First-principles data

Within DFT-PBEsol, MoTaSi [Ima2] is found to have an energy of formation of -0.49 eV/atom.
Within PET-OMAD-S+D3(BJ) (machine-learned potential), ZnMgSSe [R3m] is found to have an energy of formation of -1.04 eV/atom.
AgCuSiSSe₂ [P2₁] was studied in MS0 (remark: doubtful: it includes the strain energy of another functional's geometry), where its energy of formation equals -0.26 eV/atom.
Within PET-OMAD-S (machine-learned potential), Ga₂Pd₄LaCa [P-6m2] is found to have an energy of formation of -0.77 eV/atom.
ZnZrSc₄ [P4/mmm] was studied in DFT-HSE06 (remark: doubtful: it includes the strain energy of another functional's geometry), where its energy of formation equals -0.11 eV/atom.
Within vdW-DF2, Zr₆N₂O [Pnnm] (remark: doubtful: it includes the strain energy of another functional's geometry) is found to have an energy of formation of -1.39 eV/atom.
MoCr4 [I4/m] was studied in MACE-MPA-0 (machine-learned potential), where its energy of formation equals 0.07 eV/atom.
Ga₅Al₃N₄P₄ [P1] was studied in PET-MAD-S 1.6 (machine-learned potential), where its energy of formation equals -0.59 eV/atom.
CuSc₃ [Immm] was studied in DFT (LDA) (remark: doubtful: it includes the strain energy of another functional's geometry), where its energy of formation equals -0.09 eV/atom.
Within DFT-r2SCAN, TaW5As6 [Amm2] is found to have an energy of formation of 0.08 eV/atom.
Within PET-MAD-S 1.6 (machine-learned potential), Al2B6P2Sb5As [Cm] is found to have an energy of formation of 0.26 eV/atom.
Sn₂PbCaS₄ [Imma] was studied in MACE-MPA-0 (machine-learned potential), where its energy of formation equals -0.85 eV/atom.